Calculated properties

Formula & System & Functional & Remark & Result \\
\hline
H/Ge(110) & reaction SiH3(g) + H* → SiH4(g) (abstraction by a radical) at a surface Ge atom, A = 1.36 nm² per surface cell & r2SCAN+rVV10 & this method missed its lab check on barriers; no saddle was found; the barrier from the intact adsorbed state is unknown & forward barrier from the beginning of the reaction path 0.00 eV; ΔE‡_overall, largest rise from any state to a subsequent one, desorption step included 0.15 eV \\
InP(100)-(2×2), ending in P dimers with one H each & etch step *In + *PH + HCl(g) + H2O(g) → *In-Cl + *PH-H + H2O(g) (HCl splitting its H-Cl bond over In and PH, with H2O as the proton's relay), surface area of 1.39 nm² per cell & r2SCAN+rVV10 & not checked against measurements; a lower path may exist & E$_a$ from the adsorbed state 0.71 eV; transition state energy with respect to the separated reactants -0.22 eV; reverse barrier height referenced to the adsorbed products 1.01 eV \\
Cu$_2$O(100) with 5.6 bridging OH per 100 Å² (model for the native oxide on copper) & reaction O-H* + Ta(NMe2)5 → O-Ta(NMe2)4* + HNMe2 (Ta(NMe2)5 = pentakis(dimethylamido)tantalum), A = 1.43 nm² per cell & HSE06-D3(BJ)//r2SCAN+rVV10 & r2SCAN+rVV10 missed its lab check on barriers & activation barrier relative to the adsorbed state 0.36 eV; E$_{TS}$ relative to the separated reactants -0.95 eV \\
amorphous MoO$_3$ surface bearing 4.1 OH groups per square nanometer, a model of the native oxide on Mo metal & reaction C6H6N* + H2O → aniline + OH* at a full inhibitor layer of aniline (bound by aniline + OH* → C6H6N* + H2O; 2.7 per nm²), A = 1.46 nm² per cell & r2SCAN+rVV10 & this method missed its lab check on layers' densities and losses; from a constrained structure, not a true saddle; one patch of a glass that a learned potential made & activation barrier relative to the adsorbed state 0.75 eV; E$_{TS}$ relative to the separated reactants 0.12 eV \\
β-Si$_3$N$_4$(0001) terminated with 6.0 NH$_2$ and 6.0 NH groups per nm² & reaction N-Hf(NH2)2(NEtMe)* + NH3 → N-Hf(NH2)3* + HNEtMe (co-reactant's ligand exchange; following N-H* + Hf(NEtMe)4 → N-Hf(NEtMe)3* + HNEtMe and then N-Hf(NEtMe)3* + NH3 → N-Hf(NH2)(NEtMe)2* + HNEtMe and then N-Hf(NH2)(NEtMe)2* + NH3 → N-Hf(NH2)2(NEtMe)* + HNEtMe; the grafted Hf is bonded to one NH and one NH2 of the surface), A = 1.50 nm² per surface cell & r2SCAN+rVV10 & this method missed its lab check on barriers & E$_a$ from the adsorbed state 0.82 eV; E$_{TS}$ relative to separated reactants 0.23 eV; E$_b$,rev referenced to the adsorbed products 0.40 eV; ΔE‡_overall, largest rise from any state to a subsequent one, desorption step included 0.87 eV \\
(2×2)-O/Ru(0001) with 1/4 ML of O at hcp sites & reaction N2H4 → NHNH2* + H* (dissociative adsorption), A = 1.01 nm² per surface cell & RPBE//r2SCAN+rVV10 & r2SCAN+rVV10 missed its lab check on barriers & E$_a$ from the adsorbed state 0.61 eV; E$_{TS}$ relative to separated reactants -0.24 eV; reverse activation energy 0.06 eV \\
amorphous SiC:H dielectric whose H atomic fraction is 42% (represented by Si$_{40}$C$_{44}$H$_{60}$) & reaction Si-Si + H2 → Si-H + H-Si of one molecule with one Si-Si bond, 3 typical bonds, averaged & r2SCAN+rVV10 & barely checked against measurements; the glass is a bond-switching model; probably about 0.2 eV too low, to judge by coupled cluster on molecules; at some sites a higher saddle may lie on the way; at some sites the search may have missed a lower form; at some sites the molecule is no longer intact at the start & activation barrier ΔE‡ referenced to the molecule's most stable precursor state at the bond 2.38 eV \\
bare ZrO$_2$($\bar{1}$11) in the monoclinic phase & reaction HfCl3* → HfCl2* + Cl* (further dissociation; following HfCl4 → HfCl3* + Cl*; the grafted Hf is bonded to two O of the surface), A = 1.33 nm² per surface cell & ωB97M-V//r2SCAN+rVV10 & not checked against measurements & activation energy 0.76 eV; reverse activation energy 0.16 eV \\
hydrogen-terminated Si(001)-2×1 surface & reaction H* + H* → H2(g) (recombinative desorption) at the two atoms of one dimer (Si-H and C-H), A = 2.36 nm² per surface cell & r2SCAN+rVV10 & this method missed its lab check on barriers & activation energy 3.03 eV; E$_b$,rev referenced to the adsorbed products 0.78 eV \\
clean Ir(111) & reaction Pt(MeCp)Me3 → C9H15Pt* + H* (dissociative adsorption), A = 1.02 nm² per surface cell & rev-vdW-DF2//r2SCAN+rVV10 & r2SCAN+rVV10 missed its lab check on barriers & E$_a$ from the adsorbed state 0.65 eV; E$_{TS}$ relative to separated reactants -0.39 eV; reverse activation energy 0.95 eV; E$_a$,overall (largest energy increase from any state to a later one) 0.65 eV \\
H-terminated Si(110) (one H per surface Si atom) & etch step (*Si)(*SiH)SiF2 + HF(g) + H2O(g) → (*SiH)SiF3 + *SiH + H2O(g) (HF breaking the Si-Si back bond, with H2O as the proton's relay; once the site has reacted with 1 HF), simulation cell of 1.25 nm² & rev-vdW-DF2//r2SCAN+rVV10 & r2SCAN+rVV10 missed its lab check on barriers & E$_a$ (from the adsorbed state) 0.78 eV; TS energy relative to isolated reactants -0.05 eV; reverse activation barrier with respect to the adsorbed final state 1.77 eV; ΔE$_{overall}$ (maximum of later-state minus earlier-state energy, incl. desorption) 0.78 eV \\
amorphous SiO$_2$ film surface with an areal OH density of 4.1/nm² & reaction O-H* + AlMe3 → O-AlMe2* + CH4 (AlMe3 = trimethylaluminium), A = 1.45 nm² per cell & rev-vdW-DF2//r2SCAN+rVV10 & r2SCAN+rVV10 missed its lab check on barriers; one patch of a glass that a learned potential made; the slab has a lower form & activation barrier relative to the adsorbed state 0.16 eV; E$_{TS}$ relative to the separated reactants -0.79 eV \\
clean Mo(110) & reaction C5H9O* → C4H9* + CO* at a full inhibitor layer of pivalic acid (bound by tBuCOOH → C5H9O* + O* + ½ H2; 2.6 per nm²), A = 1.54 nm² per cell & RPBE//r2SCAN+rVV10 & r2SCAN+rVV10 missed its lab check on layers' densities and losses & activation barrier 1.85 eV \\
hydroxylated monoclinic HfO$_2$($\bar{1}$11) with 2.3×10¹⁴ cm⁻² terminal and 2.3×10¹⁴ cm⁻² bridging OH groups & reaction O-H* + GaEt3 → O-GaEt2* + C2H6 (first ligand exchange), A = 1.31 nm² per surface cell & RPBE//r2SCAN+rVV10 & r2SCAN+rVV10 missed its lab check on barriers; a higher saddle may lie on the way; other bonds change too & E$_a$ from the adsorbed state 0.60 eV; E$_{TS}$ relative to separated reactants 0.92 eV; E$_b$,rev referenced to the adsorbed products 1.21 eV \\
(111)-oriented CaF$_2$ surface & ligand transfer F* + BCl3 → Cl* + BFCl2, which hands Cl to a top Ca atom (originally bonded to 7 F), surface area of 1.52 nm² per cell & ωB97M-V//r2SCAN+rVV10 & r2SCAN+rVV10 missed its lab check on barriers; a lower path may exist; the saddle may be that of another motion & E$_a$ from the adsorbed state 0.33 eV; transition state energy with respect to the separated reactants -0.99 eV; reverse barrier height referenced to the adsorbed products 0.15 eV; max_(i<j) (E$_j$ − E$_i$) along the reaction path, including desorption 0.51 eV \\
clean Cu(111) & reaction HexSH → C6H13S* + H* (by S-H scission; HexSH = hexanethiol), A = 0.88 nm² per cell & r2SCAN+rVV10 & this method missed its lab check on barriers; crowded by its periodic images & activation barrier relative to the adsorbed state 0.41 eV \\
W native oxide, modeled as a-WO$_3$ with 4.1 OH/nm² & reaction O-H* + HfCpCl3 → O-HfCl3* + CpH (HfCpCl3 = trichloro(cyclopentadienyl)hafnium), A = 1.46 nm² per cell & HSE06-D3(BJ)//r2SCAN+rVV10 & r2SCAN+rVV10 missed its lab check on barriers; one patch of a glass that a learned potential made & activation barrier relative to the adsorbed state 1.02 eV; E$_{TS}$ relative to the separated reactants -0.31 eV \\
amorphous Al$_2$O$_3$ film surface with an areal OH density of 7.2/nm² & reaction benzaldehyde → benzaldehyde* (bound by its C and its O), A = 1.11 nm² per cell & ωB97M-V//r2SCAN+rVV10 & r2SCAN+rVV10 missed its lab check on barriers; one patch of a glass that a learned potential made; the slab has a lower form & activation barrier relative to the adsorbed state 0.98 eV; E$_{TS}$ relative to the separated reactants -0.25 eV \\
clean Ag(111) & etch step HCl(g) → Cl (on 3 Ag) + H (on 3 Ag) (HCl breaking its H-Cl bond), surface area of 1.15 nm² per cell & RPBE//r2SCAN+rVV10 & not checked against measurements & E$_a$ from the adsorbed state 0.75 eV; transition state energy with respect to the separated reactants 0.84 eV; reverse activation energy 0.84 eV; E$_a$,overall (largest rise from any state to a later one) 0.84 eV \\
(110)-oriented rutile TiO$_2$ whose chlorinated surface holds 2.6 terminal and 2.6 bridging Cl ligands per square nanometre & etch step *TiCl2 + *O + HF(g) + HF(g) → *TiCl2-F + *O-H + HF(g) (HF splitting its H-F bond over TiCl2 and O, with a second HF as the proton's relay), initial bonds (Å) of one Ti at the site: O 1.83, O 1.84, O 1.96, O 2.01, Cl 2.47, Cl 2.50, cell area (nm²): 1.15 & r2SCAN+rVV10 & not checked against measurements; a barrierless path may exist; a higher saddle may lie on the way; includes the strain of a crowded layer; sensitive to the slab's thickness; the barrier may be largely the molecule's release from another site; the saddle covers only a later part of the step & E$_a$ from the adsorbed state 1.69 eV; transition state energy with respect to the separated reactants -0.28 eV \\
clean TiN(100) surface & reaction Ru(PhEt)(Et-chd) → Ru(PhEt)* + Et-chd* (Ru(PhEt)(Et-chd) = (1-ethyl-1,4-cyclohexadiene)(ethylbenzene)ruthenium), A = 1.16 nm² per cell & rev-vdW-DF2//r2SCAN+rVV10 & r2SCAN+rVV10 missed its lab check on barriers; a lower path may exist; a lower, reacted state exists; crowded by its periodic images; other bonds change too; the saddle may be that of another motion & activation barrier relative to the adsorbed state 1.40 eV \\
GaN(10$\bar{1}$0) with adsorbed NH$_2$ (one per top Ga) and H (one per top N) & reaction NH2* + aniline → NHPh* + NH3 (surface group's replacement), A = 0.99 nm² per surface cell & ωB97M-V//r2SCAN+rVV10 & not checked against measurements & E$_a$ from the adsorbed state 1.49 eV; E$_{TS}$ relative to separated reactants 0.76 eV; E$_b$,rev referenced to the adsorbed products 1.47 eV; ΔE‡_overall, largest rise from any state to a subsequent one, desorption step included 1.49 eV \\
amorphous InGaZnO4 with 6.9 OH per nm² & reaction C4H9S* + H* → BuSH at a full inhibitor layer of butanethiol (bound by BuSH + OH* → C4H9S* + H2O; 5.2 per nm²), 1.16 nm² cell & r2SCAN+rVV10 & this method missed its lab check on layers' densities and losses; one patch of a glass that a learned potential made; the slab has a lower form & activation barrier 1.24 eV; reaction energy to the adsorbed products 1.08 eV; ΔE$_{rxn}$ (separated products) 2.04 eV; energy required to desorb the gaseous product 0.96 eV \\
clean Si(001)-2×1, strained by −3.0% in its plane & reaction Sn (adatom) + Si (top layer) → Sn (top layer) + Si (adatom) (an adatom's exchange into the top layer), 2.22 nm² cell & rev-vdW-DF2//r2SCAN+rVV10 & not checked against measurements & activation energy 1.41 eV; reverse activation energy 0.82 eV \\